Formula, Symmetry, Case, Theory, Remark, Result, measured
NbTaN, P4/nmm, -, PBE, -, V/N 13.2 Å3/atom, -
In4NPAs2, Cm, +0.8% isotropic strain within the (001) plane, PBEsol, -, strain energy per atom 0.830 meV/atom; half-trace of the in-plane stress tensor (compression negative) 0.736 GPa, -
Al2ScLaO6, I-42m, -, PBEsol, -, conduction-band effective mass 1.32 m₀, -
face-centered cubic platinum, -, -, PBE, -, elastic modulus C44 62.65 GPa, "C44 = 76.5 GPa (single crystal, 300 K)"
rocksalt barium sulphide, Fm-3m, -, WC, -, conduction-band effective mass 0.40 m₀, -
ordered Sn0.25Si0.75O2, C2, in the unit cell of GeSi3O8, PBE, -, calculated minimum direct band gap 3.472 eV, -
WAgO3, Pm-3m, -, LDA, doubtful, density of states within about 0.2 eV of the Fermi energy 0.225 states/eV per atom, -
In2CuAg, Pmm2, -, PET-MAD-S 1.6 (machine-learned potential), -, G_VRH 20.13 GPa; polycrystalline Young's modulus (Hill) 54.83 GPa; polycrystalline Poisson's ratio ν (Hill average) 0.362; isotropic aggregate V_P 3.263 km s⁻¹; v_t (polycrystal) 1.519 km s⁻¹; Debye temperature (elastic) 190.6 K, -
Ru2LaKO6, P4/mmm, -, LDA, -, density of states within about 0.2 eV of the Fermi energy 0.741 states/eV per atom; largest single-site spin moment (m_max) 0.000 μ_B, -
ordered GaTe0.5Se0.5, -, nanosheet, PET-OMat-S (machine-learned potential), -, min. optical phonon freq. at Γ (imag. as negative) 46.38 1/cm, -
Mo2S2SeTe, P3m1, under uniaxial strain of +1% in the [0001] direction, PET-MAD-S 1.6+D3(BJ) (machine-learned potential), -, min. optical phonon freq. at Γ (imag. as negative) 29.89 1/cm, -
B2 MgAu, Pm-3m, -, rVV10, -, density of states within about 0.2 eV of the Fermi energy 0.285 states/eV per atom; mean Fermi velocity ⟨v_F⟩ 12.96 10⁵ m/s; G_VRH 29.31 GPa; polycrystalline Young's modulus (Hill) 78.48 GPa; elastic modulus C11 101.5 GPa; elastic modulus C12 70.73 GPa, -
InAl3B2N6, Cm, -, LDA, -, V/N 11.4 Å3/atom, -
VWC2, Pmm2, -2.25% isotropic strain within the (100) plane, PET-MAD-S 1.6 (machine-learned potential), -, V/N 9.5 Å3/atom, -
TiThB4, Cmmm, -, PBEsol, -, Debye temperature (elastic) 706.6 K, -
ordered In0.75Ga0.25Sb, Amm2, -, PBEsol, -, min. optical phonon freq. at Γ (imag. as negative) 29.85 1/cm, -
niobium(V) oxychloride, P42/mnm, -, rev-vdW-DF2, -, calculated minimum direct band gap 2.464 eV, -
rocksalt mercuric telluride, Fm-3m, -, optB88-vdW, -, ΔE_f -0.15 eV/atom, "HgTe (cubic, F-43m): formation enthalpy = -32.2 kJ/mol (298 K)"
GaBi2ScO6, R3, -, PBEsol, -, conduction-band effective mass 0.63 m₀, -
Sr4Cs, R-3m, -, rev-vdW-DF2, -, V/N 60.2 Å3/atom, -
SnSi5C6, P3m1, under uniaxial strain of +3% in the [0001] direction, HSE06@PBE, -, calculated band gap 1.47 eV, -
MnTe, P63/mmc, +2% biaxial strain in the (0001) plane, SevenNet-l3i5 (machine-learned potential), doubtful: it relaxed to a cell whose proportions differ from the given one's by over 8%, strain energy per atom 5.527 meV/atom; half-trace of the in-plane stress tensor (compression negative) 1.961 GPa, -
W2V, Fmmm, +0.8% isotropic strain within the (001) plane, RPBE, -, V/N 15.6 Å3/atom, -
Sn2FeNaO6, C2/c, "+1.6% equibiaxial strain in (001), other strain components zero", MACE-MPA-0 (machine-learned potential), not the ground state, strain energy per atom 3.554 meV/atom; half-trace of the in-plane stress tensor (compression negative) 2.422 GPa, -